We ran r2SCAN+U+rVV10 on MnSb2F12(001) surface (P-1, No. 2) (top layer F, then F, F and Sb, from the bulk band edges) and found that its electron affinity is 5.8 eV.

We ran HSE on the (130) surface of RbOH (Cmc21) (ending in RbH over O, from the bulk band edges) and found that its electron affinity is -1.0 eV.

When SnGeTe2(100) surface (Pnma, No. 62) (top layer 2 Te, then Sn, from the bulk band edges) is calculated with HSE, the electron affinity is 4.1 eV.

When the (110) facet of silver palladium rhodium oxide AgPdRhO4 (Imma, No. 74) (top layer a half-occupied layer of Ag, then 2 O, from the bulk band edges) is calculated with r²SCAN, the electron affinity is 4.9 eV.

We ran r²SCAN on the (10-11) surface of IrF3 (R-3c) (ending in half a plane of Ir over F, from the bulk band edges) and found that its electron affinity is 5.5 eV.

We ran HSE on the (10-4) facet of indium tin oxide In4Sn3O12 (P1, No. 1) (top layer 3 O, then O, from the bulk band edges) and found that its electron affinity is 5.3 eV.

When the (10-12) surface of SrCaCu2As2 (P-3m1) (ending in As over Cu, from the bulk band edges) is calculated with r²SCAN, the electron affinity is 2.9 eV.

We ran HSE on the (110) surface of stannite Cu2CdSnS4 (I-42m) (ending in Cu2S2 over CdSnS2, from the bulk band edges) and found that its electron affinity is 5.1 eV.

We ran HSE on YBO3(110) surface (Cmcm, No. 63) (top layer O, then B and Y2BO5, from the bulk band edges) and found that its electron affinity is 0.1 eV.

When the (100) surface of AgPdAuF6 (P42nm) (ending in F over 2 F, from the bulk band edges) is calculated with HSE, the electron affinity is 6.7 eV.

When the (0001) surface of BiSb3Te6 (R3m) (ending in Te over Bi, from the bulk band edges) is calculated with HSE, the electron affinity is 4.4 eV.

We ran r2SCAN+rVV10 on the (100) facet of cesium magnesium chloride Cs2MgCl4 (Pnma, No. 62) (top layer Cs, then 2 Cl, Cl, Mg and Cs, from the bulk band edges) and found that its electron affinity is 1.5 eV.

We ran HSE on the (001) facet of barium silver telluride BaAg4Te3 (P4/mmm, No. 123) (top layer a half-occupied layer of Ba, then Te, from the bulk band edges) and found that its electron affinity is 1.3 eV.

We ran r2SCAN+rVV10 on Ba6TeSe2S3(71-2) surface (C2/m, No. 12) (top layer Ba2SeS (out of Ba6TeSe2S3), then Ba6TeSe2S3, from the bulk band edges) and found that its electron affinity is 2.3 eV.

We ran r²SCAN on MoNaKO2F4(111) surface (P4/nmm, No. 129) (top layer O, then MoF3, from the bulk band edges) and found that its electron affinity is 5.2 eV.

We ran HSE on the (010) surface of Ag2GeS3 (Cc) (ending in Ag over S, from the bulk band edges) and found that its electron affinity is 4.6 eV.

We ran HSE on chalcopyrite SnBeAs2(110) surface (top layer As, then BeSn, from the bulk band edges) and found that its electron affinity is 3.9 eV.

When Na6(PO4)2·H2O(101) surface (C2/c, No. 15) (top layer NaO, then Na, from the bulk band edges) is calculated with HSE, the electron affinity is 0.2 eV.

When the (11-23) surface of NdFe3(BO3)4 (R32) (ending in O over half a plane of O, Nd, half a plane of B, half a plane of O, O, BO, half a plane of Fe and O, from the bulk band edges) is calculated with r2SCAN+U (remark: 4f levels left out), the electron affinity is 4.2 eV.

We ran HSE on Pd2OCl2(112) surface (I41/amd, No. 141) (top layer Cl, then a half-occupied layer of Pd and PdO, from the bulk band edges) and found that its electron affinity is 4.0 eV.

When TiO5S(001) surface (C2/c, No. 15) (top layer O, then Ti, from the bulk band edges) is calculated with r²SCAN, the electron affinity is 6.3 eV.

We ran HSE on the (11-20) surface of Cd4TeSe3 (R3m) (ending in Cd4TeSe3 over Cd4TeSe3, from the bulk band edges) and found that its electron affinity is 4.7 eV.

We ran r2SCAN+U on the (100) surface of Rb2LiVCl6 (C2/m) (ending in Rb over Cl, from the bulk band edges) and found that its electron affinity is 4.3 eV.

We ran r²SCAN on the (100) surface of La3Si6N11 (P4bm) (ending in N over Si, from the bulk band edges) and found that its electron affinity is 1.4 eV.

When Bi4SiTe7(0001) surface (P-3m1, No. 164) (top layer Te, then Bi and Te, from the bulk band edges) is calculated with HSE, the electron affinity is 4.2 eV.

We ran HSE on the (11-1) facet of zinc manganese oxide Zn3Mn3O8 (C2/m, No. 12) (top layer a half-occupied layer of Zn, then 2 O, from the bulk band edges) and found that its electron affinity is 4.2 eV.

When the (001) surface of LaSi3N5 (P212121) (ending in N over LaSiN, from the bulk band edges) is calculated with r²SCAN, the electron affinity is 1.5 eV.

When C10H8N6Se2Zn(130) surface (Cmce, No. 64) (top layer H, then H (out of HSe), C (out of C4H2N), C, CH (out of C4H2N), H, N, HSe, C3HN (out of C4H2N), N, C, C2H2N (out of C4H2N), H, N, Zn, N and HSe, from the bulk band edges) is calculated with r2SCAN+rVV10, the electron affinity is 3.3 eV.

When the (110) surface of rock-salt BaSe (Fm-3m) (ending in BaSe over BaSe, from the bulk band edges) is calculated with r2SCAN+rVV10, the electron affinity is 2.3 eV. When BaSe (cubic, Fm-3m) is measured, the electron affinity is 0.95 eV (298 K).

We ran HSE on the (110) facet of lead zirconium titanium oxide Pb4ZrTi3O12 (I4mm, No. 107) (top layer a half-occupied layer of O, then Pb, from the bulk band edges) and found that its electron affinity is 2.5 eV.

We ran r2SCAN+U+rVV10 on the (110) facet of chromium fluoride CrF5 (Pbcm, No. 57) (top layer F, then 2 F, from the bulk band edges) and found that its electron affinity is 8.2 eV.

We ran HSE on the (010) surface of anhydrite (CaSO4) (Cmcm) (ending in 2 O over CaS, from the bulk band edges) and found that its electron affinity is 0.5 eV.